Q: What does vdW-DF3-opt2 give for ZrS3 in P21/m?
A: The volume is 20.6 Å³/atom.